Calculations on Y₃PdNiCuSi₃ in P6̄ (biaxial ε_∥ = +2.4%, (0001) plane) with HSE06 yield a calculated energy gap of 0.00 eV.

In experiments on unstrained TaSe2 (2H, P63/mmc), the band gap is 0 eV (a metal, no gap). With HSE06+D3(BJ), we obtain for TaSe₂ (tantalum diselenide) in Fmm2 (+2% biaxial strain in (010), no Poisson relaxation) a calculated energy gap of 0.00 eV.

Calculations on Cd₂SeTe in P4/nmm with HSE06 yield a calculated energy gap of 0.00 eV.

Calculations on Rb₂AgTlF₆ in C2/m with M08-SO yield a calculated energy gap of 5.94 eV.

With HSE06, we obtain for CsNpAgS3 in Cmcm (+3.6% biaxial strain in the (001) plane, other dimensions held) (remark: doubtful) a calculated energy gap of 1.95 eV.

With r2SCAN, we obtain for AlGaB₄ in Fmm2 a calculated energy gap of 0.00 eV.

Calculations on Co₂NiIr₂Al₅ in P1 (Cm ordering) with HSEsol yield a calculated energy gap of 0.00 eV.

With MS-PBEl, we obtain for D019 Fe3Sn in P63/mmc a calculated energy gap of 0.00 eV.

With HSE06, we obtain for NbSbO₅ in P4/nmm a calculated energy gap of 3.90 eV.

With HSE06, we obtain for In₂GaAlSe₄ in I4̄ (fixed In₂GaAlS₄ cell) a calculated energy gap of 1.53 eV.

With vdW-DF-C09, we obtain for HfSn2PtS8 in P3m1 (+3.6% biaxial strain in the (0001) plane, other dimensions held) a calculated energy gap of 0.63 eV.

Calculations on CaPbAg₄Ge₂S₈ in P222 with HSE06 yield a calculated energy gap of 1.54 eV.

Calculations on NiIr7 in I4/mmm (on the lattice of NiCu7) with HSE06 yield a calculated energy gap of 0.00 eV.

With HSE06+D3(BJ), we obtain for TiZrPtS₆ in P3m1 (under 1 GPa pressure) a calculated energy gap of 0.75 eV.

Calculations on TiGa₇ in Fm3̄m (biaxial ε_∥ = -1%, (001) plane) with PBEsol yield a calculated energy gap of 0.00 eV.

With HSE06, we obtain for RbKLu₂P₂O in I4mm (fixed RbKSc₂P₂O cell) a calculated energy gap of 0.89 eV.

With r2SCAN, we obtain for Y₂PtZn in P4/mmm (fixed Y₂NiZn cell) a calculated energy gap of 0.00 eV.

With LDA, we obtain for Ca₂ScBiO₆ in Fm3̄m a calculated energy gap of 2.59 eV.

Calculations on cubic potassium hexachlororhenate (-1.5% uniaxial deformation along [001]) with HSE06 (remark: not the ground state) yield a calculated energy gap of 2.81 eV.

Calculations on Cd₅S₃Se₂ in Cm with PBE0 yield a calculated energy gap of 2.45 eV.

Calculations on NaBaTiBiO₆ in F4̄3m (fixed NaSrTiBiO₆ cell) with DD-r²SCANH yield a calculated energy gap of 2.99 eV.

Calculations on InCuTiCl₆ in P312 with BEEF-vdW yield a calculated energy gap of 0.39 eV.

Calculations on Hf₃Ti₂In₃ in Immm (shear strain of +2.4% between the [001] and [100] directions) with HSEsol+SOC yield a calculated energy gap of 0.00 eV.

Calculations on Ba2CoZnO2S2 in P3m1 (+1.2% biaxial strain in the (0001) plane) with HSEsol yield a calculated energy gap of 2.80 eV.

With r2SCAN, we obtain for MnPdNi in C2/m (under 5 GPa pressure) a calculated energy gap of 0.00 eV.

Calculations on TaSn₄S₇Se₃ in P3m1 with HSE06+D3(BJ) yield a calculated energy gap of 0.00 eV.

With BEEF-vdW, we obtain for MgSc2Zr in P4/mmm a calculated energy gap of 0.00 eV.

Calculations on HfVO₄ in C2/m (+2.4% biaxial strain in (001), no Poisson relaxation) with HSE06 yield a calculated energy gap of 3.20 eV.

In experiments on unstrained Pu (γ, orthorhombic, Fddd), the band gap is 0 eV (metallic, no gap). Calculations on Pu (plutonium) in Fddd (biaxial ε_∥ = +3.6%, (010) plane) with HSE06 yield a calculated energy gap of 0.00 eV.

Calculations on TiRh₄ZnCdAl in P4mm with PBEsol yield a calculated energy gap of 0.00 eV.

With HLE17, we obtain for Pb₂ZnO₂Cl₂ in C2/m a calculated energy gap of 3.51 eV.

With HSE06, we obtain for Hf₄Fe₄Cu₂Rh₂AlIn₃ in Fmm2 (+1% biaxial strain in (001), no Poisson relaxation) a calculated energy gap of 0.00 eV.